Calculations on epsilon-FeSi-type NiSi(100) surface (outermost layer NiSi, subsurface NiSi) with r²SCAN yield a work function Φ of 4.74 eV. Experiment gives NiSi (Pnma) a work function of 4.84 eV. Calculations on hexagonal CeCo3B2(0001) surface [P6/mmm, No. 191] (outermost layer half a plane of CeB2, subsurface 3 Co) with r²SCAN yield a work function Φ of 2.73 eV. With r2SCAN+rVV10, we obtain for cubic Sr3InO(110) surface [Pm-3m, No. 221] (outermost layer SrInO, subsurface 2 Sr) a work function Φ of 3.01 eV. Calculations on the (0001) surface of Hf2InC MAX phase [P63/mmc] (ending in Hf over C) with r²SCAN yield a work function Φ of 4.72 eV. With r2SCAN+rVV10, we obtain for rhombohedral HgGaSbTe(0001) surface [R3m, No. 160] (outermost layer half a plane of Hg, subsurface Sb) a work function Φ of 4.58 eV. Calculations on L21 Fe2NbAl(110) surface (outermost layer Fe2NbAl, subsurface Fe2NbAl) with r²SCAN yield a work function Φ of 4.50 eV. With r²SCAN, we obtain for orthorhombic LiB13C2(011) surface [Imma, No. 74] (outermost layer Li, subsurface 2 B) a work function Φ of 4.11 eV. Calculations on hexagonal Y3FeGa3Ge2(11-20) surface [P-62m, No. 189] (outermost layer 2 Ga, subsurface FeGe2) with r²SCAN yield a work function Φ of 4.36 eV. Calculations on cubic TiAuIn(110) surface [F-43m, No. 216] (outermost layer TiAuIn, subsurface TiAuIn) with r²SCAN yield a work function Φ of 4.29 eV. Calculations on triclinic TiV7O12(100) surface [P1, No. 1] (outermost layer O, subsurface 2 O and TiV3) with r²SCAN yield a work function Φ of 4.13 eV. Calculations on cubic FeSe2(110) surface (outermost layer half a plane of Se, subsurface FeSe and Se) with r²SCAN yield a work function Φ of 5.09 eV. With r²SCAN, we obtain for rhombohedral Sr3RuO6(10-11) surface [R-3, No. 148] (outermost layer SrO, subsurface O) a work function Φ of 3.24 eV. Calculations on tetragonal La2MgNi2(201) surface [P4/mbm, No. 127] (outermost layer Ni, subsurface La) with r²SCAN yield a work function Φ of 2.96 eV. Calculations on the (20-1) surface of BaGaN [C2/m] (ending in Ba over Ga) with r²SCAN yield a work function Φ of 2.17 eV. With r2SCAN+rVV10, we obtain for monoclinic In3BiTe(10-1) surface [P21/m, No. 11] (outermost layer In, subsurface In and Bi) a work function Φ of 3.90 eV. Calculations on cubic CePt4In(100) surface [F-43m, No. 216] (outermost layer half a plane of Ce, subsurface 2 Pt) with r²SCAN yield a work function Φ of 3.50 eV.